DFT results

monoclinic AgBiO₂ [P2₁/m]
functional: r2SCAN+rVV10
vibrational free energy (50 K): 44 meV/atom
vibrational free energy (100 K): 39 meV/atom
vibrational free energy (200 K): 21 meV/atom
vibrational free energy (298 K): -7 meV/atom
vibrational free energy (600 K): -133 meV/atom
vibrational free energy (1000 K): -357 meV/atom

monoclinic HfO₄V [C2/m]
functional: r2SCAN+U
vibrational free energy (50 K): 70 meV/atom
vibrational free energy (100 K): 69 meV/atom
vibrational free energy (200 K): 60 meV/atom
vibrational free energy (298 K): 45 meV/atom
vibrational free energy (600 K): -39 meV/atom
vibrational free energy (1000 K): -204 meV/atom

NiAs-type MnSb
functional: r2SCAN meta-GGA
vibrational free energy (50 K): 25 meV/atom
vibrational free energy (100 K): 20 meV/atom
vibrational free energy (200 K): -3 meV/atom
vibrational free energy (298 K): -38 meV/atom
vibrational free energy (600 K): -187 meV/atom
vibrational free energy (1000 K): -445 meV/atom

HgAl2S4 [Fd-3m]
functional: r2SCAN meta-GGA
vibrational free energy (50 K): 44 meV/atom
vibrational free energy (100 K): 41 meV/atom
vibrational free energy (200 K): 27 meV/atom
vibrational free energy (298 K): 4 meV/atom
vibrational free energy (600 K): -108 meV/atom
vibrational free energy (1000 K): -315 meV/atom